{"formula": "SnNa2SiS4", "sg": "Pmn2_1, No. 31", "xc": "r2SCAN+rVV10", "Sn 5s PDOS per atom integrated over occupied states": 1.8, "barycentre of the filled part of the Sn 5s band referenced to the valence band edge Ev [eV]": -5.18, "Sn 5p PDOS per atom integrated over occupied states": 1.8, "Si 3p PDOS per atom integrated over occupied states": 2.2, "S 3p PDOS per atom integrated over occupied states": 4.8, "barycentre of the filled part of the S 3p band referenced to the valence band edge Ev [eV]": -2.23}